Simulation summary

crystal  case  theory  remark  result
antimony at the Σ13 (510)[001] symmetric tilt boundary of body-centered cubic Mo  segregation site: most open Mo, boundary area per solute atom = 0.76 nm²  r2SCAN  this method missed its lab check  energy of the segregated solute minus that of the solute on a substitutional site in bulk Mo -1.10 eV
Cr-segregated Mo(110)/3C-SiC(111) coincidence interface, Si-terminated  Γ = 1/0.84 atoms/nm², 6:5 interface supercell, twisted by 19.5°, SiC lattice strained 2.3% and 0.2%  r2SCAN  not checked against measurements; an idealized interface, with no sites tried inside the SiC  solute binding energy at the most stable site relative to a substitutional site in bulk Mo, negative if bound -0.32 eV
S at the coincidence-site interface formed by Mo(110) and wurtzite-type AlN(000-1) with N termination  Γ = 1/0.84 atoms/nm², 6:5 interface supercell, twisted by 19.5°, AlN lattice strained 1.4% and -0.6%  RPBE  not checked against measurements; an idealized interface, with no sites tried inside the AlN  solute binding energy at the most stable site relative to a substitutional site in bulk Mo, negative if bound -2.29 eV
ruthenium at the coincidence-lattice interface of molybdenum (110) with the nitrogen-terminated (111) face of TiN  Γ = 1/0.98 atoms/nm², 14:13 interface supercell, twisted by 0.8°, TiN lattice strained 0.2% and -2.7%  PBEsol  not checked against measurements; an idealized interface, with no sites tried inside the TiN  solute binding energy at the most stable site relative to a substitutional site in bulk Mo, negative if bound -0.58 eV